Computed values

AgCu2Al2 (P4/mbm)
functional: BLYP
near-Fermi-level density of states (DOS, window half-width ≈ 0.4 eV): 0.260 states/eV per atom

Nb2MoRu (P4/mmm), neutral molybdenum on the ruthenium site (Mo_Ru), supercell of 32 atoms
functional: DFT-PBEsol
near-Fermi-level density of states (DOS, window half-width ≈ 0.4 eV): 0.533 states/eV per atom

CaGa2Sn (001) (Pnma), 11.3 Å slab
functional: r²SCAN+D3(BJ)
γ_surf: 0.70 J m-2

TaCoTe2 (P21/c)
functional: DFT (LDA)
near-Fermi-level density of states (DOS, window half-width ≈ 0.4 eV): 0.732 states/eV per atom